First-principles data

Calculations on Li2InSbSe4 (I-4m2) with BEEF-vdW yield a N(E) within ~0.2 eV of EF of 0.103 states/eV per atom.
Experiment gives undoped Bi4Ge3O12 (eulytite, I-43d) a band gap of 4.1 eV (298 K, approximate). Calculations on Ta substituting for Bi in Bi4Ge3O12 (I-43d) (1 in 8) with HSE12s yield a calculated largest spacing between adjacent energy levels near the Fermi level of 2.785 eV, a calculated highest occupied to lowest unoccupied eigenvalue gap of 0.000 eV, a net spin magnetisation per cell of 2 μ_B and a largest local spin magnetic moment μ_spin of 0.105 μ_B.
Calculations on the O(N) defect (next to 1 Ge and 3 Si) in SnGe2Si3N8 (R-3m) (1 in 16) with r2SCAN (remark: doubtful: the result may have an error that comes from the set-up or the analysis) yield a mean dopant-site bond length (CN = 4) of 1.987 Å.
Calculations on the (010) face of CdHgZnSe3 (Cm) (6.3 Å film) with HISS yield a valence band maximum below the vacuum level of 6.35 eV.